First-principles data

r2SCAN predicts that Y4RuIn (space group F-43m) has a g(EF) of 0.74 per eV per atom.
r2SCAN gives MnIr₄Al₃ (space group Pmmm, orthorhombic) a g(EF) of 0.22 per eV per atom.